formula, symmetry, case, theory, calculated energy gap [eV]
ordered Hg0.25Zn0.75S, "P3m1, No. 156", -, LDA, 0.62
Ta2NbSe6H3, Cm, -, HISS, 2.48
Cu2 Na2 S4 Zr1 (010), "C2/m, No. 12", thickness t = 5.5 Å, HSE12s, 1.45
Ca1 Ge2 Pd4 (001), "P42/mnm, No. 136", thickness t = 5.8 Å, HSE06, 0.00